r2SCAN+rVV10 run on Ba2PdAgSb2 in P-6m2 finished: magnitude of the Pd quadrupole coupling constant = 74.8 MHz, highest Pd NQR frequency = 22.4 MHz, principal component of the electric field gradient at the silver site = 16.4 ×10²¹ V/m², asymmetry parameter η of the Ag EFG tensor = 0.00